Ba2Ca2AsBiS in I4mm was studied in DFT (r2SCAN), where its atomic volume equals 34.5 Å^3/atom.
Within PBEsol+SOC, GdH₃ in P6₃/mmc is found to have a net spin moment of 1.74 μB per atom.
Within OFR2, ZnPd₃Y₂Si₄ in P4̄m2 (-1% (001) biaxial strain) (remark: doubtful) is found to have an E(ε) − E(0) of 0.140 meV/atom.
Within r2SCAN+rVV10, SnHf₄Se₆Te₄ in P3m1 is found to have a lattice constant a of 3.857 angstrom, a unit-cell edge length c of 32.39 angstrom, a density of 7.228 g cm⁻³ and a ⟨d_NN⟩ of 2.737 angstrom.
Al₂FeHf₄O in P3̄m1 was studied in TASK, where its net spin moment equals 0.10 μB per atom.
Ni₅Cr in P4/mmm was studied in MACE-MPA-0 (machine-learned potential), where its Hill shear modulus equals 94.92 GPa, its Young's modulus (Voigt–Reuss–Hill average) equals 247.8 GPa, its single-crystal elastic constant C11 equals 369.6 GPa, its single-crystal elastic constant C12 equals 92.08 GPa, its single-crystal elastic constant C13 equals 165.8 GPa and its single-crystal elastic constant C33 equals 323.2 GPa.
Within PBEsol+DMFT, MnAl in Pm-3m (-0.75% uniaxial strain along [111]) is found to have a largest persistent d-electron local moment in the paramagnet of 1.950 Bohr magnetons, a maximum instantaneous local moment of a d shell of 2.559 Bohr magnetons and a quasiparticle mass enhancement 1/Z of 4.274.
GaTlLi₂Se₄ in I4̄2m (sheared by +3% between the [001] and [110] axes) was studied in hybrid DFT (HSE06), where its ⟨d_NN⟩ equals 2.473 angstrom, its shortest Ga nearest-neighbour distance equals 2.414 angstrom and its maximum first-shell Ga–neighbour separation r_max equals 2.426 angstrom.
C₇H₄Cl₂O in P2₁ (+1.5% (001) biaxial strain) was studied in r2SCAN+D3(BJ), where its E(ε) − E(0) equals 0.269 meV/atom and its ⟨σ_∥⟩ (tension positive) equals 0.250 GPa.
AlCuAgCo in Pmmm was studied in OFR2, where its E_form equals -0.01 eV/atom.
Al₄CuCo₂Pt in R3̄m was studied in DFT (PBEsol), where its atomic volume equals 12.4 Å^3/atom.
NbTi₃C₃ in Cmcm was studied in MACE-MPA-0 (machine-learned potential), where its minimum optical phonon frequency ω_min at the Γ point (imaginary modes negative) equals 149.4 cm-1.
Within DFT (PBEsol), MoV₂Ge₆ in C222 is found to have an E_form of -0.25 eV/atom.
KMnBiCl6 in P312 (no spin) was studied in WC (remark: doubtful: it includes the strain energy of another functional's geometry), where its energy relative to the FM-initialized state equals 2182 meV per Mn atom.
Co₃Hf₂Ge in P6₃/mmc was studied in hybrid DFT (HSE06), where its density of states within about 0.4 eV of the Fermi energy equals 0.494 states/eV per atom.
Within AM05, CoCdCsH₆ in P312 (under 12 GPa pressure) is found to have a theoretical band gap of 1.82 eV.
AgPd₂Cr in P4/mmm was studied in DFT-LDA, where its atomic volume equals 14.3 Å^3/atom.
Within PBEsol+SOC, TlLaS₂ in R3̄m (fixed ErTlS₂ cell) is found to have a theoretical band gap of 1.13 eV.
A 2D slab of TaS₂ was studied in DFT-LDA, where its density of states within about 0.2 eV of the Fermi energy equals 0.565 states/eV per atom.
Sn₂In₃Cu₂ in C2/m was studied in HSE12, where its theoretical band gap equals 0.00 eV.
Within DFT (PBEsol), tetragonal tungsten bronze Nb₅Li₂K₃O₁₅ in P4/mbm (+1.5% (110) biaxial strain) is found to have an atomic volume of 13.0 Å^3/atom.
Within hybrid DFT (HSE06), RhHf₃ in Pm3̄n is found to have a density of states within about 0.2 eV of the Fermi energy of 0.742 states/eV per atom.
Rh₂La₂SiGeN₂ in Imma was studied in MACE-MPA-0 (machine-learned potential), where its atomic volume equals 17.0 Å^3/atom.
Within DFT (r2SCAN), NbNiGe₂ in P4/nmm (antiferromagnetic order between adjacent (110) planes) is found to have a largest local magnetic moment (spin contribution) of 0.176 Bohr magnetons.
Within PET-OMAD-S (machine-learned potential), Sr2CaPBi in P4/mmm is found to have an atomic volume of 34.9 Å^3/atom.
Mn₈Ge in I4/mmm (-1.6% (001) biaxial strain) was studied in HSEsol, where its atomic volume equals 10.2 Å^3/atom.
Within PBEsol+DMFT, TlMoOF₂ in P4/mmm (Pmmm-type ordering) is found to have a largest persistent d-electron local moment in the paramagnet of 1.612 Bohr magnetons, a maximum instantaneous local moment of a d shell of 2.109 Bohr magnetons and a quasiparticle mass enhancement 1/Z of 3.522.
Nb₃VC₂N₂ in P3m1 was studied in DFT (PBEsol), where its density of states within about 0.2 eV of the Fermi energy equals 0.577 states/eV per atom, its Hill shear modulus equals 171.9 GPa, its Young's modulus (Voigt–Reuss–Hill average) equals 435.0 GPa, its single-crystal elastic constant C11 equals 540.8 GPa, its single-crystal elastic constant C12 equals 198.8 GPa and its single-crystal elastic constant C13 equals 130.6 GPa.
Within DFT (PBEsol), Ga₂Al₂S₅Se in C2 (-1.5% (001) biaxial strain) is found to have an atomic volume of 17.7 Å^3/atom.
Within DFT (r2SCAN), Sn₃AgAu₄Sr₂ in P4̄m2 (+1% (001) biaxial strain) is found to have an atomic volume of 24.8 Å^3/atom.
PtHfSSe₃ in Pm was studied in QSGW, where its theoretical minimum direct band gap equals 1.473 eV.
Cu3P in Pm-3m was studied in DFT (r2SCAN), where its m_e* equals 0.27 m_0.